With transition-state theory on optB88-vdW//r2SCAN+rVV10, we obtain for the reaction O-H* + AlMe2(OiPr) → O-AlMe2* + iPrOH (AlMe2(OiPr) = isopropoxodimethylaluminium) at a full inhibitor layer of bis(dimethylamino)dimethylsilane (bound by SiMe2(NMe2)2 + H* → SiC4H12N* + C2H7N; 2.1 per nm²) on a-SiO2 (4.1 OH/nm²) (A = 1.45 nm², P = 10 Pa) (remark: not checked against measurements; from a constrained structure, not a true saddle; one patch of a glass that a learned potential made; the slab has a lower form; the top may be a constrained point on the way into the layer; with estimated vibrations) an Arrhenius activation energy for reaction from the adsorbed state (250 °C) of 0.64 eV, a log10 of the rate constant from the adsorbed state in s⁻¹ at 250 °C of 6.9, a base-10 logarithm of the reverse rate coefficient in s⁻¹ at 250 °C of 7.0 and a base-10 logarithm of the reactive sticking coefficient, 250 °C of -0.7. With r2SCAN+rVV10, we obtain for a perovskite SrTiO3/LaAlO3 (001) superlattice (alternating 3 and 1 cation layers, stress-free, space group P4bm) (remark: not checked against measurements) an average distance from Al to its bonded neighbors of 1.919 Å, a shortest bond distance involving aluminum of 1.883 Å, an effective CN of Al atoms of 6, a largest aluminum shift from the ideal position of 0.00 Å and a largest oxygen shift from the ideal position of 0.35 Å. Calculations on O3 adsorbed on Rh(111) precovered with 1.3 acac per nm² (1.57 nm² cell, acac: acetylacetonate) with rev-vdW-DF2 (remark: this method missed its lab check on clean surfaces; an adsorbed state may be short-lived; only a state on top of the layer, and a chemisorbed one may have been missed; it may split as it lands) yield an adsorption energy (negative values indicate binding) of -0.52 eV. With RPBE//rev-vdW-DF2, we obtain for BBB adsorption on Ni-terminated δ-Ni2Si(100), axes ordered b < a < c (remark: the same calculation in rev-vdW-DF2 missed its lab check) a formation energy with BH3(g) and H2(g) as reference states of -1.51 eV. Calculations on Si–N bond cleavage in the silicon nitride cluster model Si(NH2)3-NH2 by HF with acetic acid in aqueous solution (3 extra explicit H2O, [preassociated etchant] = 1 M, associative mechanism) with PBE0-D3(BJ)/SMD//B3LYP-D4 (remark: this method missed its lab check; ωB97M-V's Si-N barriers are far below those from measured etch rates) yield a Gibbs free energy of activation ΔG‡ at 25 °C for the greatest climb from the reactants or any previously reached minimum (whether or not on the path) of 41.4 kJ mol⁻¹ and a log₁₀(k_TST/s⁻¹) per bond (25 °C, [preassociated etchant] = 1 M) of 5.5. Calculations on LaMgAg [P-62m] (r2SCAN structure) with HSE06 yield a v_F (Fermi-surface average) of 3.78 ×10⁵ m/s. Calculations on interstitial F in amorphous InGaZnO4 of low density (5.53 g/cm³) (at a site where it rests at charge -1 as a fluoride ion, with F bonded to Zn at 2.02 Å, In at 2.31 Å, Fermi level at the conduction band minimum, against ½F2) with HSE06 (remark: a learned potential made the glass; not checked against measurements; one site in one model) yield an E^f (q = -1) of -3.87 eV. With RPBE, we obtain for the Σ77 (8-23)[11-2] symmetric tilt grain boundary in CsCl-type NiAl (remark: not checked against measurements) a grain-boundary energy, γ_GB of 1.076 J/m². Calculations on a pair of neutral Al and In atoms in vacuum (lowest state found, E(AB) − E(A) − E(B)) with scalar-relativistic LDA (remark: not checked against measurements) yield an interaction energy at a separation of 1.8 Å of 2.827 eV, an interaction energy at a separation of 2 Å of 0.080 eV, an interaction energy at a separation of 2.2 Å of -1.213 eV and an interaction energy at a separation of 2.4 Å of -1.720 eV. With rev-vdW-DF2, we obtain for the reaction SiClI2* → SiI2* + Cl* on Si-terminated ZrSi2(021) (axes c < a < b) (remark: not checked against measurements) a reaction energy for separately adsorbed reactants and products of -0.78 eV. Calculations on an isolated pair of neutral Br and W atoms (lowest electronic state found, relative to the separate atoms) with scalar-relativistic MP2 (remark: not checked against measurements) yield an interaction energy at a separation of 0.6 Å of 1599.0 eV, an interaction energy at a separation of 0.7 Å of 891.2 eV, an interaction energy at a separation of 0.8 Å of 530.1 eV, an interaction energy at a separation of 0.9 Å of 327.8 eV and an interaction energy at a separation of 1 Å of 206.7 eV. Calculations on the reaction Si-N + H2 → Si-H + H-N of one molecule with one Si-N bond in Si44N62H26 model of a-SiN:H with 20% hydrogen content (at the transition state for one representative 1.8 Å Si–N bond, attacked Si coordinated by 4 N, leaving N by 3 Si at 113° and 140° to that bond) with r2SCAN+rVV10 (remark: the glass is a bond-switching model) yield an imaginary frequency (rest of the glass fixed) of 1128 cm^-1, a distance between the attacked Si and the leaving N of 2.04 Å, a Si–H distance (attacked atom to the molecule's attacking atom) of 1.70 Å, a distance between the attacking H of the molecule and the transferred H of 1.07 Å and a N(leaving)–H(transferred) distance of 1.23 Å. Calculations on one impact of a neutral 14.3 eV Xe atom on uncovered Pt(111) substrate (target at 0 K, bombarded at 45° to the normal, line of incidence 0.94 and 1.90 Å from two Pt atoms in the top surface plane, depth zero at the highest host atom, negative on the vacuum side) with r2SCAN molecular dynamics (remark: one trajectory, not a mean) yield a projectile kinetic energy at 90.4 fs of 9.26 eV, a projectile kinetic energy at 101.5 fs of 6.70 eV, a projectile kinetic energy at 130.6 fs of 7.13 eV, a projectile kinetic energy at 170.1 fs of 7.60 eV, a projectile kinetic energy at 228.3 fs of 7.63 eV and a projectile kinetic energy at 267.2 fs of 7.57 eV. Calculations on the reaction O-HfCl3* + OH → O-HfCl2(OH)* + Cl (ligand's substitution by a radical; following O-H* + HfCl4 → O-HfCl3* + HCl; the grafted Hf is bonded to two O and one OH of the surface) on monoclinic HfO2(-111) with hydroxyl coverages of 2.3 OH/nm² (terminal) and 2.3 OH/nm² (bridging) (lateral cell area of 1.31 nm²) with rev-vdW-DF2//r2SCAN+rVV10 (remark: not checked against measurements) yield a reaction energy ΔE, separated reactants → separated products of -0.95 eV. Calculations on an anti-aligned van der Waals bilayer of ZrSe2 with an AbC bottom layer and a CbA top layer (under a normal load of 4 GPa, stacking sequence read from the bottom, uppercase = anion) with rev-vdW-DF2 (remark: not checked against measurements; sensitive to the choice of valence shells) yield an energy (enthalpy) with respect to AbC AcB stacking of 210.32 meV per unit cell and an interlayer spacing d (between the facing atomic planes) of 3.171 Å. Calculations on the gas-phase reaction Sb(OiPr)3 → Sb(OH)(OiPr)2 + propene with ωB97M-V//PBE0-D3(BJ) (remark: not checked against measurements) yield a ΔH^‡(298 K), single step of 243.0 kJ mol⁻¹, a G_TS − G_reactants at 298 K and 1 bar, single step of 242 kJ mol⁻¹, a G_TS − G_reactants at 500 K and 1 bar, single step of 241 kJ mol⁻¹ and a G_TS − G_reactants at 700 K and 1 bar, single step of 240 kJ mol⁻¹. Calculations on [CdF(H2O)5]⁺ = [CdF(OH)(H2O)3] + H2O + H⁺ (aqueous) with DLPNO-CCSD(T)/CBS//B3LYP-D4 plus ωB97M-V/SMD solvation with no outer waters and a literature proton hydration energy (remark: the same calculation in ωB97M-V/SMD missed its lab check; the method's mean absolute error on like measurements is 4.4 log units; a structure keeps a stray imaginary mode) yield a pK_a at 25 °C of 10.8. With transition-state theory on r2SCAN+rVV10, we obtain for MoOCl4 adsorbed on bare (111) face of copper (A = 0.88 nm², P = 10 Pa) a log10 of the equilibrium fractional coverage by the intact molecule at 250 °C, ignoring reactions of 0.0. Calculations on the gas-phase dissociative ionization e⁻ + SiH(NHtBu)2 → Si(NHtBu)2⁺ + H + 2 e⁻ with PBE0-D3(BJ)//ωB97X-D3(BJ) (remark: not checked against measurements) yield a thermochemical threshold at 0 K of 8.96 eV. Calculations on conversion of surface-bound cyclo[C(CHCH2)CHCHCHCHCH] to cyclo[C(CHCH)CHCHCHCHCH] by O adatoms, with OH* as co-product, on Ru(10-15) with harmonic transition-state theory on optB88-vdW//rev-vdW-DF2 (remark: the same calculation in rev-vdW-DF2 missed its lab check on barriers) yield a log10(k_f/s⁻¹) at 200 °C, per site at unit coverages of -4.0, a log10(k_f/s⁻¹) at 300 °C, per site at unit coverages of -1.2, a log10(k_f/s⁻¹) at 400 °C, per site at unit coverages of 0.9 and a log₁₀(k_−1/s⁻¹), reverse step, per site with θ = 1 for each reacting adsorbate, T = 300 °C of 1.8. Calculations on the gas-phase reaction AlH2I → AlI + H2 with CCSD(T)//PBE0-D3(BJ) (remark: the same calculation in ωB97M-V missed its lab check on main-group barriers) yield a ΔH‡_298 (single step) of 292.8 kJ mol⁻¹. With transition-state theory on CCSD(T)//PBE0-D3(BJ), we obtain for the gas-phase reaction TiCl3(OiPr) → TiHCl3 + Me2CO (remark: not checked against measurements; the saddle lies below the separated products; a structure keeps a stray imaginary mode) a log10(k∞/s⁻¹) at 200 °C of -10.2, a log10(k∞/s⁻¹) at 300 °C of -6.0 and a log10(k∞/s⁻¹) at 400 °C of -3.1. Calculations on an O atom (bonded to 4 In; 3.28 Å from the defect) at an O vacancy holding one H (charge -1; as H on metal; the missing O was bonded to 3 In; nearest metals In at 1.4 Å, In at 1.9 Å, In at 2.3 Å, In at 3.1 Å and In at 3.8 Å) in am-In2O3 with r2SCAN (remark: such values missed their lab check; a learned potential made the glass; metals trap two of the electrons, and in HSE06 such forms are almost never as stable as charge +1) yield a ¹⁷O NMR quadrupolar coupling parameter C_Q of 3.87 MHz and an electric field gradient asymmetry parameter of 0.66. Calculations on the reaction SiH2Cl* → SiHCl* + H* on Si-terminated C49-TiSi2(021) (axes a < c < b) with harmonic transition-state theory on optB88-vdW//rev-vdW-DF2 (remark: the same calculation in rev-vdW-DF2 missed its lab check on barriers; the barrier may be too low, as DFT didn't follow the whole path) yield a base-10 logarithm of the forward reaction rate constant in s⁻¹ at 200 °C of 7.9, a base-10 logarithm of the forward reaction rate constant in s⁻¹ at 300 °C of 8.8, a base-10 logarithm of the forward reaction rate constant in s⁻¹ at 400 °C of 9.5 and a log₁₀(k_−1/s⁻¹), reverse step, per site with θ = 1 for each reacting adsorbate, T = 300 °C of 7.5.